Computed values

With r2SCAN+rVV10, we obtain for an adatom of Al on free-standing monolayer 1T-ZrSe2 (remark: a shallow level, mostly set by the cell's size; depends on the cell's size; such values missed their lab check) a (1+/0) charge transition level above the VBM of 0.66 eV, a (1+/0) charge transition level below the CBM of 0.18 eV and a (+1/0) charge transition level relative to the vacuum level of -5.33 eV.